Calculations on the Rh3Ta(0001) surface [R-3m] (17.7 Å thick film) with r2SCAN+SOC yield a surface energy of 2.51 J/m².

With TM, we obtain for the IrRhSnZn(110) surface [F-43m] (8.8 Å thick film) (remark: doubtful: it includes the strain energy of another functional's geometry) a surface energy of 1.67 J/m².

Calculations on the Ni2PtRu(100) surface [I-4m2] (3.6 Å thick film) with r²SCAN (remark: doubtful: the cells may be in different spin or electronic states, so their differences needn't come from the stated change) yield a surface energy of 2.35 J/m².

With SevenNet-l3i5 (machine-learned potential), we obtain for the (010) surface of FeCoPt2 [Cm] (8.0 Å film) a surface energy of 2.12 J/m².

With PBEsol, we obtain for the MoNb8V2(100) surface [C2/m] (22.6 Å thick film) a surface energy of 2.78 J/m².

With PET-OMat-S (machine-learned potential), we obtain for the (001) surface of CsHg2GaSe4 [I222] (9.1 Å film) a surface energy of 0.07 J/m².

With MACE-MPA-0 (machine-learned potential), we obtain for the (10-10) surface of KCoCl3 [P63/mmc] (5.9 Å film) a surface energy of 0.11 J/m².

With PET-OMat-S (machine-learned potential), we obtain for the (11-20) surface of Sc2TeSe [P63/mmc] (9.7 Å film) a surface energy of 0.76 J/m².